DFT results

[TASK] InRhBr6 (C2), sheet, 1 layer: conduction-band effective mass = 4.77 mₑ
[PBEsol] RhPtNiGa (F-43m, cubic), (110) surface, 8.4 Å film: DOS within ~0.2 eV of EF = 1.137 states/eV per atom, near-EF spin polarization = -54.31 %, largest local spin magnetic moment μ_spin = 0.654 μ_B
[r²SCAN+SOC] TaTi7N4 (Imma, orthorhombic), middle pair (remark: doubtful: it includes the strain energy of another functional's geometry): pair binding energy (negative = bound) = 0.046 eV
[HISS] Au6AgSn8 (R-3), (10-11) surface, 13.1 Å film: electron work function = 4.51 eV
[r2SCAN] TiNbCAs (P-6m2, hexagonal), substitutional antimony impurity at the arsenic site (next to 6 Ti), 1 in 8: length of lattice vector a = 3.280 Å, unit-cell parameter c = 12.02 Å, mean dopant-site bond length (CN = 6) = 2.717 Å, volume change per atom = 1.598 %
[PBEsol] Ba3Ga2 (P4/mbm, tetragonal), neutral interstitial gallium, 30-atom cell: DOS within ~0.4 eV of EF = 1.132 states/eV per atom
[r2SCAN] La4Pt3Ag (Pmm2, orthorhombic): length of lattice vector a = 4.009 Å, b-axis length = 4.657 Å, unit-cell parameter c = 11.18 Å
[TASK] Ta2AuAl (P4mm, tetragonal), (110) surface, 4.0 Å film: DOS within ~0.2 eV of EF = 0.793 states/eV per atom
[optB88-vdW] Ga5AlN6 (Pmm2, orthorhombic), neutral fluorine interstitial, 48-atom cell: calculated widest gap in the density of states around EF = 2.150 eV, calculated HOMO-LUMO gap = 0.000 eV
[SevenNet-l3i5 (machine-learned potential)] PdAgZn2 (P4/mmm, tetragonal), substitutional iron impurity at the palladium site, 1 in 8 (remark: doubtful: it relaxed to a cell whose proportions differ from the given one's by over 8%): ΔE_sub = 1.54 eV
[PET-OMat-S (machine-learned potential)] SmVO4 (I41/a), (101) surface, 9.3 Å film: E_surf = 0.85 J/m2
[PET-OMAD-S (machine-learned potential)] K2PdS2 (Pbam): volume per atom = 23.9 Å3/atom